First-principles data

1. LiInThCl6 (P-31c): r²SCAN+rVV10 mean Bader basin volume (Li) 3.7 Å³, mean Bader basin volume (In) 31.0 Å³, mean Bader basin volume (Th) 20.2 Å³, mean Bader basin volume (Cl) 34.8 Å³
2. hexagonal Zr4C2BiP (P-6m2): r²SCAN mean Bader basin volume (Zr) 13.5 Å³, mean Bader basin volume (C) 15.6 Å³, mean Bader basin volume (Bi) 30.8 Å³, mean Bader basin volume (P) 22.3 Å³
3. tetragonal Sr8Cr3RuO16 (I422): HSE sizes of the largest moments within atomic spheres (Cr) 2.30 μB, sizes of the largest moments within atomic spheres (Ru) 1.52 μB, sizes of the largest moments within atomic spheres (O) 0.13 μB
4. orthorhombic Ca3InBi2N (Immm): r²SCAN+rVV10 bulk modulus 52 GPa
5. Al7C3N3 (P63mc): r²SCAN mean Bader basin volume (Al) 4.1 Å³, mean Bader basin volume (C) 19.9 Å³, mean Bader basin volume (N) 18.5 Å³
6. rhombohedral LiSr3Be3(BO3)3F4 (R3m): r²SCAN mean electron mass 0.57 m_e
7. MgIn4 (I4/m): r²SCAN states at the Fermi level per eV per atom of its element (In 5s) 0.14, states at the Fermi level per eV per atom of its element (In 5p) 0.32
8. monoclinic MnPtSe4 (P2/m): r²SCAN+rVV10 volume 21.5 Å³/atom
9. orthorhombic Ba3AgGa4 (Pmmn): r²SCAN field gradient Vzz (Ag) -13.7 ×10²¹ V/m², field gradient's asymmetry (Ag) 0.51
10. monoclinic Rb3CdF6 (P2_1/c): r²SCAN magnetisation 0.058 T, spin polarisation at Fermi level -100 %
11. monoclinic K3NdBi2Se6 (C2/m): r²SCAN+rVV10 volume 30.1 Å³/atom
12. rhombohedral RbLi2AsI6 (R-3): r²SCAN+rVV10 field gradient Vzz (I) 42.7 ×10²¹ V/m², field gradient's asymmetry (I) 0.07, quadrupole coupling size (I) 710 MHz, highest NQR line (I) 213 MHz
13. tetragonal ScIrPtIn (I-4m2): r²SCAN bulk modulus 178 GPa
14. alpha-LiNH2 (I-4): r²SCAN electrons per atom (filled shells, N 2p) 4.6, band centre from the valence band top (filled shells, N 2p) -2.45 eV, electrons per atom (filled shells, H 1s) 0.4, band centre from the valence band top (filled shells, H 1s) -5.43 eV
15. HoHg (Pm-3m): r²SCAN permittivity at 633 nm (ε1) 1.7, permittivity at 633 nm (ε2) 16
16. tetragonal Sc2Rh5SiB2 (P4/mbm): r²SCAN unscreened plasma energy of free electrons 3.21 eV, least unscreened plasma energy over polarisations 1.39 eV, lowest plasmon 16.29 eV, sunlight absorbed by an opaque piece 48 %, daylight through a 10 nm film 24 %, width of hyperbolic range 0.00 eV
17. orthorhombic EuZnGeS4 (Fddd): HSE theoretical least direct gap 0.80 eV; vs experiment: EuZnGeS4 (orthorhombic, Fdd2): band gap = 2.26 eV (single crystal)
18. tetragonal Sc3PdO (I4/mcm): r²SCAN states at the Fermi level 0.84 per eV per atom
19. orthorhombic RbAgH2Cl4 (I222): r²SCAN+rVV10 hole mass (along c) 4.6 m_e, hole mass (along b) 6.0 m_e, hole mass (along a) 7.3 m_e
20. YPdAu (I4mm): r²SCAN mean Bader charge (Y) 1.75 e, mean Bader charge (Pd) -0.79 e, mean Bader charge (Au) -0.96 e
21. La2RuZn3 (R-3m): r²SCAN volume 19.8 Å³/atom
22. monoclinic Cs2SiTeS2 (C2/m): r²SCAN+rVV10 mean electron mass 1.80 m_e
23. monoclinic Cu2AgAu (Cm): r²SCAN resistivity times mean free path along worst axis 9.23 ×10⁻¹⁶ Ω m²
24. Al2VO5 (Cmcm): r²SCAN+U effective density of valence states at 300 K 1.4e+20 per cm³, distance to the next valence band of its spin 0.04 eV, distance to the valence top of the other spin 1.56 eV